Simulation summary

AlH3Br(ads) → AlH2Br(ads) + H(ads) on the Mo(110) surface / r2SCAN+rVV10//rev-vdW-DF2 (remark: this method puts whole depositions too far uphill; a bond is so stretched that an adsorbate may be little more than its pieces) / reaction energy with each species adsorbed separately -0.14 eV
a-InGaZnO4 at a low density of 5.53 g/cm³, O atom (bonded to 1 In and 3 Zn at 1.98 to 2.05 Å), defect-free, quenched sample 8 / r2SCAN (remark: such values missed their lab check; a learned potential made the glass; the sign means little, as η is near 1) / C_Q(¹⁷O) 3.05 MHz / electric field gradient asymmetry parameter 0.99
amorphous HfO2 on an amorphous In2O3 substrate, In atom (bonded to 5 O at 2.07 to 2.18 Å; 1.4 Å into the amorphous In2O3 from the interface) in a stack / HSE06 (remark: one small model of the interface) / IAO atomic charge of indium in the electronic ground state 1.25 e
amorphous In-Ga-Zn oxide (In:Ga:Zn = 3:1:2), O atom (bonded to 1 In, 2 Ga and 1 Zn; 3.07 Å from the defect) at interstitial H (charge -1; as a hydroxyl; nearest metals Ga at 2.4 Å, In at 2.6 Å, Zn at 2.7 Å, In at 2.7 Å and In at 2.9 Å) / HSE06 on r2SCAN geometries (remark: such values missed their lab check; a learned potential made the glass; metals trap two of the electrons, and in HSE06 such forms are almost never as stable as charge +1; includes a lasting rearrangement of the glass) / C_Q(¹⁷O) 2.41 MHz